Simulation summary

[optB88-vdW//r²SCAN+rVV10] clean (110) surface of tungsten, reaction [C2H6N]* + AlMe3 → Me* + [C2H6N]AlMe2 (AlMe3 = trimethylaluminium) at a full inhibitor layer of bis(dimethylamino)dimethylsilane (bound by SiMe2(NMe2)2 → SiC4H12N* + C2H6N*; 1.3 per nm²), supercell area of 1.48 nm² (remark: not checked against measurements; from a constrained structure, not a true saddle; the top may be a constrained point on the way into the layer): apparent activation energy relative to the separated reactants = -0.11 eV
[optB88-vdW//r²SCAN+rVV10] bare Ru(0001), reaction Hf(MeCp)2Me2 → C14H19Hf* + H* (by C-H scission; Hf(MeCp)2Me2 = dimethylbis(methylcyclopentadienyl)hafnium) at a full inhibitor layer of aniline (bound by aniline → C6H6N* + ½ H2; 1.9 per nm²), 1.57 nm² cell (remark: not checked against measurements): apparent activation energy relative to the separated reactants = -0.42 eV, reaction barrier from the adsorbed state = 0.70 eV, increase in TS energy caused by the inhibitor, relative to the uninhibited surface, each at its best site = 1.25 eV, reaction energy to the adsorbed products, relative to the separated reactants = -1.11 eV
[optB88-vdW//r²SCAN+rVV10] clean (0001) surface of cobalt, reaction C2H5O* + H2 → EtOH + H* at a full inhibitor layer of ethanol (bound by EtOH → C2H5O* + ½ H2; 5.4 per nm²), supercell area of 1.47 nm² (remark: r2SCAN+rVV10 missed its lab check on layers' densities and losses): apparent activation energy relative to the separated reactants = 0.63 eV, reaction energy to the adsorbed products, relative to the separated reactants = -0.23 eV, overall energy change of reaction from isolated reactants to isolated products = 0.36 eV, energy of desorption of the volatile product = 0.59 eV
[r²SCAN+rVV10] Mo(110) surface covered by half a monolayer of oxygen on triply coordinated sites in a (2×1) pattern, reaction Hf(NMe2)4 → HfC6H18N3* + C2H6N* (Hf(NMe2)4 = tetrakis(dimethylamido)hafnium) at a full inhibitor layer of aniline (bound by aniline → C6H6N* + ½ H2; 3.9 per nm²), supercell area of 1.82 nm² (remark: not checked against measurements; from a constrained structure, not a true saddle; the inhibitors move aside, over an unknown barrier): apparent activation energy relative to the separated reactants = 3.34 eV, reaction barrier from the adsorbed state = 4.15 eV
[HSE06-D3(BJ)//r²SCAN+rVV10] hydroxylated rutile SnO2(110), with 4.7 terminal OH and 4.7 bridging OH per nm², reaction O-H* + MoO2Cl2 → O-MoO2Cl* + HCl at a full inhibitor layer of (dimethylamino)trimethylsilane (bound by SiMe3(NMe2) + H* → SiC3H9* + C2H7N; 2.3 per nm²), 1.29 nm² cell (remark: not checked against measurements; from a constrained structure, not a true saddle; sensitive to the slab's thickness; the products lie above the transition state): apparent activation energy relative to the separated reactants = 0.23 eV, increase in TS energy caused by the inhibitor, relative to the uninhibited surface, each at its best site = 0.65 eV
[RPBE//r²SCAN+rVV10] clean (111) surface of platinum, reaction Ru(EtCp)(NC4H4) → Ru(EtCp)* + NC4H4* (Ru(EtCp)(NC4H4) = (ethylcyclopentadienyl)(pyrrolyl)ruthenium), supercell area of 1.07 nm² (remark: r2SCAN+rVV10 missed its lab check on barriers; its electronic state is in doubt): apparent activation energy relative to the separated reactants = 0.94 eV
[optB88-vdW//r²SCAN+rVV10] amorphous WO3 with 4.1 × 10¹⁴ OH/cm² (model of W native oxide), reaction O-H* + Hf(NMe2)4 → O-Hf(NMe2)3* + HNMe2 (Hf(NMe2)4 = tetrakis(dimethylamido)hafnium) at a full inhibitor layer of butylphosphonic acid (bound by BuPO3H2 + OH* → PC4H10O3* + H2O; 1.4 per nm²), less one molecule per cell,, supercell area of 1.46 nm² (remark: not checked against measurements; from a constrained structure, not a true saddle; may be too low, as electrons probably enter the slab's coarsely sampled conduction band; one patch of a glass that a learned potential made; the true top may be higher): apparent activation energy relative to the separated reactants = -1.09 eV, increase in TS energy caused by the inhibitor, relative to the uninhibited surface, each at its best site = 0.37 eV
[optB88-vdW//r²SCAN+rVV10] amorphous InGaZnO4 with 6.9 OH/nm², reaction O-H* + MoOCl4 → O-MoOCl3* + HCl, supercell area of 1.16 nm² (remark: r2SCAN+rVV10 missed its lab check on barriers; a higher saddle may lie on the way; an unconfirmed saddle; one patch of a glass that a learned potential made; the slab has a lower form): apparent activation energy relative to the separated reactants = -0.72 eV
[HSE06-D3(BJ)//r²SCAN+rVV10] amorphous HfO2 with 6.7 OH/nm², reaction [C8H17S]* + HfCp(NMe2)3 → NMe2* + [C8H17S]Hf(C5H5)(NMe2)2 (HfCp(NMe2)3 = (cyclopentadienyl)tris(dimethylamido)hafnium) at a full inhibitor layer of 1-octanethiol (bound by OctSH + OH* → C8H17S* + H2O; 4.2 per nm²), less one molecule per cell,, supercell area of 1.19 nm² (remark: not checked against measurements; from a constrained structure, not a true saddle; one patch of a glass that a learned potential made): apparent activation energy relative to the separated reactants = 0.46 eV, reaction barrier from the adsorbed state = 1.33 eV
[rev-vdW-DF2//r²SCAN+rVV10] CoSi2(111) terminating in a Si-Co-Si sandwich layer, without adsorbates, reaction [C6H6N]* + MoCl5 → Cl* + [C6H6N]MoCl4 at a full inhibitor layer of aniline (bound by aniline → C6H6N* + H*; 3.6 per nm²), less one molecule per cell,, supercell area of 1.10 nm² (remark: not checked against measurements; from a constrained structure, not a true saddle): apparent activation energy relative to the separated reactants = -1.57 eV, reaction barrier from the adsorbed state = 0.23 eV
[optB88-vdW//r²SCAN+rVV10] model SiOCH: methylated a-SiO2, 2.8 Si-CH3 nm⁻², 1.4 OH nm⁻², reaction Ru(tmm)(CO)3 → Ru(tmm)(CO)2* + CO (Ru(tmm)(CO)3 = tricarbonyl(trimethylenemethane)ruthenium) at a full inhibitor layer of (3-aminopropyl)triethoxysilane (bound by APTES + H* → SiC7H18NO2* + C2H6O; 0.7 per nm²), supercell area of 1.45 nm² (remark: not checked against measurements; one patch of a glass that a learned potential made; the slab may have a lower form): apparent activation energy relative to the separated reactants = 0.95 eV, reaction barrier from the adsorbed state = 1.83 eV, increase in TS energy caused by the inhibitor, relative to the uninhibited surface, each at its best site = 0.00 eV, reaction energy to the adsorbed products, relative to the separated reactants = 0.91 eV, overall energy change of reaction from isolated reactants to isolated products = 1.18 eV
[optB88-vdW//r²SCAN+rVV10] wurtzite CoO(0001) with 5.7 bridging OH per nm² (a model of cobalt's native oxide), reaction C4H9O3P* + H* + H2O → BuPO3H2 + OH* at a full inhibitor layer of butylphosphonic acid (bound by BuPO3H2 → PC4H10O3* + H*; 2.8 per nm²), 1.40 nm² cell (remark: r2SCAN+rVV10 missed its lab check on layers' densities and losses; a higher saddle may lie on the way; an unconfirmed saddle; this method nearly closes the oxide's gap): apparent activation energy relative to the separated reactants = 0.70 eV
[HSE06-D3(BJ)//r²SCAN+rVV10] amorphous Si3N4 slab terminated by F (4.3 per nm²) and NH (4.3 per nm²), reaction Mo(PhEt)2 → Mo(PhEt)* + PhEt (Mo(PhEt)2 = bis(ethylbenzene)molybdenum), supercell area of 1.16 nm² (remark: r2SCAN+rVV10 missed its lab check on barriers; a lower path may exist; a structure isn't fully relaxed; from a constrained structure, not a true saddle; its edge-sharing tetrahedra may be unusually reactive; one patch of a glass that a learned potential made; the slab has a lower form): apparent activation energy relative to the separated reactants = 0.93 eV
[optB88-vdW//r²SCAN+rVV10] bare (100) face of TiN, reaction InMe3 → C3H8In* + H* (by C-H scission, on the surface's metal atoms; InMe3 = trimethylindium) at a full inhibitor layer of butanethiol (bound by BuSH → C4H9S* + ½ H2; 5.6 per nm²), less one molecule per cell,, supercell area of 1.78 nm² (remark: not checked against measurements; from a constrained structure, not a true saddle; the reference layer relaxed to a lower form): apparent activation energy relative to the separated reactants = 2.13 eV, increase in TS energy caused by the inhibitor, relative to the uninhibited surface, each at its best site = 1.59 eV
[r²SCAN+rVV10] clean (111) surface of copper, reaction C4H9S* + H2 → Et2S + H* at a full inhibitor layer of diethyl sulfide (bound by Et2S → C4H9S* + ½ H2; 2.7 per nm²), supercell area of 1.48 nm² (remark: this method missed its lab check on layers' densities and losses): apparent activation energy relative to the separated reactants = 0.47 eV, maximum activation energy from any minimum along the reaction path = 0.78 eV, reaction energy to the adsorbed products, relative to the separated reactants = -0.98 eV
[r²SCAN+rVV10] clean c-TaN(100), distorted, reaction HfCl4 → HfCl3* + Cl* at a full inhibitor layer of pyridine (bound by pyridine → C5H4N* + ½ H2; 5.2 per nm²), supercell area of 1.54 nm² (remark: not checked against measurements; from a constrained structure, not a true saddle; the ideal slab's distortion is peculiar to this cell; the reference layer relaxed to a lower form; the top may be a constrained point on the way into the layer): apparent activation energy relative to the separated reactants = 1.86 eV
[r²SCAN+rVV10] amorphous MoO3 with 4.1 OH per nm² (a model of molybdenum's native oxide), reaction O-[C4H12NSi]* + MoO2Cl2 → O-MoO2Cl* + [C4H12NSi]Cl at a full inhibitor layer of bis(dimethylamino)dimethylsilane (bound by SiMe2(NMe2)2 + H* → SiC4H12N* + C2H7N; 2.0 per nm²), less one molecule per cell,, 1.46 nm² cell (remark: not checked against measurements; one patch of a glass that a learned potential made): apparent activation energy relative to the separated reactants = 0.67 eV, reaction barrier from the adsorbed state = 1.43 eV, reaction energy to the adsorbed products, relative to the separated reactants = -0.23 eV, overall energy change of reaction from isolated reactants to isolated products = 0.69 eV
[ωB97M-V//r²SCAN+rVV10] hydroxylated hexagonal La2O3(0001) (10.0 OH/nm²), reaction O-H* + Hf(NMe2)4 → O-Hf(NMe2)3* + HNMe2 (Hf(NMe2)4 = tetrakis(dimethylamido)hafnium) at a full inhibitor layer of aniline (bound by aniline + OH* → C6H6N* + H2O; 3.3 per nm²), less one molecule per cell,, supercell area of 1.20 nm² (remark: not checked against measurements; the slab has a lower form; the surface has many forms, and lower ones may exist): apparent activation energy relative to the separated reactants = 0.05 eV, reaction barrier from the adsorbed state = 1.10 eV, increase in TS energy caused by the inhibitor, relative to the uninhibited surface, each at its best site = 1.70 eV, reaction energy to the adsorbed products, relative to the separated reactants = -1.04 eV, overall energy change of reaction from isolated reactants to isolated products = -1.12 eV
[r²SCAN+rVV10] clean (111) surface of rhodium, reaction Ru(EtCp)2 → C14H17Ru* + H* (by C-H scission; Ru(EtCp)2 = bis(ethylcyclopentadienyl)ruthenium) at a full inhibitor layer of (dimethylamino)trimethylsilane (bound by SiMe3(NMe2) → SiC5H14N* + ½ H2; 2.0 per nm²), less one molecule per cell,, supercell area of 0.99 nm² (remark: not checked against measurements; r2SCAN+rVV10's magnetism here may be an artefact): apparent activation energy relative to the separated reactants = -0.52 eV, increase in TS energy caused by the inhibitor, relative to the uninhibited surface, each at its best site = 1.34 eV, reaction energy to the adsorbed products, relative to the separated reactants = -1.29 eV
[rev-vdW-DF2//r²SCAN+rVV10] unpassivated (010)-oriented NiSi (Pnma axes, with b the smallest lattice constant), reaction Ru(EtCp)2 → Ru(EtCp)* + EtCp* (Ru(EtCp)2 = bis(ethylcyclopentadienyl)ruthenium), supercell area of 1.13 nm² (remark: r2SCAN+rVV10 missed its lab check on barriers; a higher saddle may lie on the way; crowded by its periodic images; the slab has a lower form): apparent activation energy relative to the separated reactants = -1.51 eV
[r²SCAN+rVV10] hydroxylated wz-ZnO(0001) slab with a bridging OH surface density of 5.6 nm⁻², reaction [C6H5N]H* + Hf(NMe2)4 → [C6H5N]Hf(NMe2)3* + HNMe2 (Hf(NMe2)4 = tetrakis(dimethylamido)hafnium) at a full inhibitor layer of aniline (bound by aniline + OH* → C6H6N* + H2O; 4.9 per nm²), supercell area of 1.44 nm² (remark: not checked against measurements; from a constrained structure, not a true saddle; the polar slab has an unscreened field): apparent activation energy relative to the separated reactants = 6.75 eV, reaction barrier from the adsorbed state = 7.44 eV